Calculated properties

formula  symmetry  system  experimental value  theory  theoretical electronic band gap [eV]
LuCo3B2  P6/mmm  -  band gap 0 eV (a metal, no gap)  HSE12s  0.00
lithium hafnium chloride  R-3  -3% strain along the [11-20] axis, no transverse cell relaxation  -  HSE06+D3  5.53
FrRb2H3  P-3m1  -  -  DD-r2SCANH  4.78
SrSnBr4  P2/m  -  -  HSE06  3.33
KLi2F3  I4/mmm  on the lattice of RbLi2F3  -  HSE06  8.73
Sc2HfRh2  P-3m1  -  -  PBEsol+DMFT  0.00
ordered Ga0.75Al0.25P0.75Sb0.25  Cm  -  -  HSE06  1.35
NiMoO3  R-3  +2% biaxial strain in the (0001) plane  -  PBEsol+SOC  0.00
ordered Cs0.5Rb0.5HCl2  I422  -  -  vdW-DF3-opt2  5.25
CaPtCu2  R3m  -  -  HSE06  0.00
Ba3Hf2PbO9  P-3m1  -  -  HISS  5.50
CaFe2Si2  I4/mmm  +1% uniaxial strain along [100]  -  PBEsol+DMFT  0.00